[r2SCAN+D3(BJ)-ATM] Ga3Al5P4As4 in R3m, neutral As vacancy (next to 4 Al), 48-atom cell, from the pure elements (remark: doubtful: it includes the strain energy of another functional's geometry): ΔEf = 4.51 eV
[HSE06+D3(BJ)] VPt2Se4Te2 in C2/m, neutral Cu interstitial, 27-atom cell, from the pure elements (remark: doubtful: it includes the strain energy of another functional's geometry): ΔEf = -0.10 eV
[hybrid DFT (HSE06)] Mg5VO6 in C2/m, neutral Mg vacancy defect (site 3 of 3), 36-atom host supercell, chemical potentials taken from the elemental phases (remark: doubtful: it includes the strain energy of another functional's geometry): ΔEf = 2.75 eV
[DFT (r2SCAN)] BaSrGa2Al2 in P4mm, neutral Ga vacancy (site 2 of 2), 24-atom cell, from the pure elements: ΔEf = 2.06 eV
[MACE-MPA-0 (machine-learned potential)] TeO3 in P6322, neutral H interstitial, 48-atom cell, O-rich growth conditions: ΔEf = -1.65 eV
[AM05] MgZrRhIn in F-43m, neutral Mg-on-Rh antisite, 32-atom host supercell, chemical potentials taken from the elemental phases (remark: doubtful: it includes the strain energy of another functional's geometry): ΔEf = 3.19 eV
[DFT (PBEsol)] La4Pt3Au in Pm-3m, neutral Au vacancy, 32-atom cell, from the pure elements: ΔEf = 1.30 eV
[hybrid DFT (HSE06)] CsAgCl3 in I4/mmm, neutral Cl vacancy defect (5-fold site), 40-atom host supercell, chemical potentials taken from the elemental phases (remark: doubtful: it includes the strain energy of another functional's geometry): ΔEf = 0.36 eV
[hybrid DFT (HSE06)] Sc2CoSi2 in C2/m, neutral Sc vacancy (10-fold site), 30-atom cell, from the pure elements (remark: doubtful: it includes the strain energy of another functional's geometry): ΔEf = 3.82 eV
[SevenNet-l3i5 (machine-learned potential)] Y4Co4Ga in C2/m, neutral Co interstitial, 27-atom host supercell, chemical potentials taken from the elemental phases: ΔEf = 0.90 eV
[hybrid DFT (HSE06)] Pt2AgTe3 in P-3m1, neutral Pt interstitial, 36-atom cell, from the pure elements (remark: doubtful: it includes the strain energy of another functional's geometry): ΔEf = 0.72 eV
[DFT (PBEsol)] HfNb2Ti3C6 in C2/m, neutral Ti vacancy defect (site 1 of 2), 36-atom host supercell, chemical potentials taken from the elemental phases: ΔEf = 7.83 eV
[MACE-MPA-0 (machine-learned potential)] CaScCuSe3 in P21/m, neutral Li interstitial, 24-atom host supercell, chemical potentials taken from the elemental phases: ΔEf = -0.56 eV
[DFT (r2SCAN)] Mo3S5Te, neutral Mo vacancy (next to 6 S) in a sheet, 27-atom cell, from the pure elements (remark: doubtful: it includes the strain energy of another functional's geometry): ΔEf = 7.21 eV
[r2SCAN+SOC] Rb2WClBr5 in I4mm, neutral Br vacancy defect (site 1 of 2), 36-atom host supercell, chemical potentials taken from the elemental phases (remark: doubtful: a missing or small moment may come from starting with too little spin, or none): ΔEf = 2.63 eV
[SevenNet-l3i5 (machine-learned potential)] HfCoNiSi3 in R3m, neutral Si vacancy defect (next to 3 Co and 1 Ni), 24-atom host supercell, chemical potentials taken from the elemental phases: ΔEf = 1.68 eV